* Na4AgI5 (Immm): PET-OMat-S (machine-learned potential) volume 33.6 Å³ per atom
* Au2AgZn intermetallic (C2/m, #12): hybrid DFT (HSE06) volume 16.8 Å³ per atom
* Hf6PtAl2 (P-62m), at 8 GPa: PET-MAD-S 1.6 (machine-learned potential) volume 18.9 Å³ per atom
* ordered Hf0.5Zr0.5S1.5Te0.5 (Cm, #8), under biaxial strain of -0.75% in the (100) plane: HSE06+D3(BJ) volume 23.2 Å³ per atom